Q: What does rev-vdW-DF2//r2SCAN+rVV10 give for the reaction [C6H6N]* + MoO2Cl2 → Cl* + [C6H6N]MoO2Cl at a full inhibitor layer of aniline (bound by aniline + OH* → C6H6N* + H2O; 3.3 per nm²), less one molecule per cell, on (0001) facet of hexagonal La₂O₃ bearing 10.0 hydroxyl (OH) groups per square nanometer (1.20 nm² cell) (remark: not checked against measurements; from a constrained structure, not a true saddle; the products lie above the transition state; the slab has a lower form; the surface has many forms, and lower ones may exist)?
A: The ΔE‡ relative to the separated reactants is -1.13 eV.